We ran LDA on In$_6$Ga$_6$S$_6$Te$_5$Se [P31m] (remark: doubtful: it includes the strain energy of another functional's geometry) and found that its enthalpy of mixing ΔH$_{mix}$ from the P-6m2 end members InGaSSe and InGaSTe is -0.038 meV/atom.